First-principles data

Within r²SCAN, trigonal thulium copper zinc arsenide TmCuZnAs2 (P3m1, trigonal) is found to have a density of 7.84 g/cm³ and an energy above competing phases of 13 meV/atom.

Within r²SCAN+U, tetragonal copper molybdenum oxide Cu2MoO5 (I41/a, tetragonal) is found to have a density of 5.37 g/cm³ and an energy above competing phases of 60 meV/atom.

Within r²SCAN+rVV10, monoclinic MoSbO5 (Pc, monoclinic) is found to have a density of 5.65 g/cm³, an energy above competing phases of 22 meV/atom and a cohesive energy of 5.14 eV/atom.

monoclinic BiSbF (P21/c, monoclinic) was studied in r²SCAN+rVV10, where its density equals 7.82 g/cm³, its energy above competing phases equals 53 meV/atom, its cohesive energy equals 3.22 eV/atom and its states at Fermi level equals 0.09 per eV per atom.

Within r²SCAN+rVV10, monoclinic AgInO(AsO4) (C2/c, monoclinic) is found to have a density of 5.68 g/cm³, an energy above competing phases of 86 meV/atom and a cohesive energy of 4.10 eV/atom.

When CaVO3 (perovskite type, Pnma) is measured, the density is 4.291 g/cm³ (X-ray cell volume). monoclinic calcium vanadium oxide CaVO3 (P21/m, monoclinic) was studied in r²SCAN, where its density equals 3.17 g/cm³ and its cohesive energy equals 6.03 eV/atom.

monoclinic manganese tungsten oxide Mn4W2O9 (Cc, monoclinic) was studied in r²SCAN+U, where its density equals 7.01 g/cm³ and its energy above competing phases equals 61 meV/atom.

Ti3NbGe2 (Pmm2) was studied in r²SCAN, where its density equals 6.47 g/cm³, its energy above competing phases equals -6 meV/atom, its cohesive energy equals 5.37 eV/atom and its states at Fermi level equals 0.31 per eV per atom.

monoclinic rhodium ruthenium oxide RhRu2O6 (C2/m, monoclinic) was studied in r²SCAN, where its density equals 7.10 g/cm³ and its energy above competing phases equals 0 meV/atom.

hexagonal Ti6Mo2Fe11 intermetallic (P-6m2, hexagonal) was studied in r²SCAN, where its density equals 7.08 g/cm³, its cohesive energy equals 4.93 eV/atom and its states at Fermi level equals 0.687 per eV per atom.

Within r²SCAN+U, BaCu2(BO3)2 (I-42m) is found to have a density of 4.22 g/cm³ and an energy above competing phases of 25 meV/atom.

Within r²SCAN+rVV10, Nb3S4 (Pnnm) is found to have a density of 5.52 g/cm³, an energy above competing phases of 35 meV/atom, a cohesive energy of 5.94 eV/atom and a states at Fermi level of 0.34 per eV per atom.